* YLuTa2O8 (C2): r²SCAN+D3(BJ) formation energy from the elements -3.57 eV/atom
* Li2SrSiO4 (I-42m): SCAN theoretical band-gap energy 5.86 eV
* BaMg2P2O8 (R-3): r²SCAN+D4 static k value 8.5
* SbGaO3 (Pcca): r²SCAN directionally averaged hole effective mass (harmonic mean) 1.024 m₀
* GaAl2Sb3 (Cmc21): B3LYP theoretical smallest direct gap 1.574 eV
* B5P2AsBi2 (C2): HSE06 theoretical band-gap energy 1.48 eV
* Ga3In2N4Sb (Cm): HSE03 N(E) within ~0.2 eV of EF 0.083 states/eV per atom
* Hf2CuC (P6_3/mmc): PBEsol volume per atom 15.0 A^3/atom
* RhSn (P6_3/mmc): PBEsol N(E) within ~0.2 eV of EF 0.373 states/eV per atom, avg. Fermi velocity vF 7.704 10⁵ m/s, Hill shear modulus 45.62 GPa, polycrystalline Young's modulus (Hill) 124.3 GPa, stiffness matrix element C11 177.0 GPa, stiffness matrix element C12 143.8 GPa
* Hf2ZrSnSe2S6 (Cm): HSE06 (remark: doubtful: it includes the strain energy of another functional's geometry) Hf2ZrSnSe8–Hf2ZrSnS8 mixing energy (C2/m endmembers as reference) 2.790 meV/atom
* Lu2H2ClI3 (P3m1): DD-PBE0 theoretical smallest direct gap 4.686 eV
* LaSr4 (R-3m): r²SCAN volume per atom 50.4 A^3/atom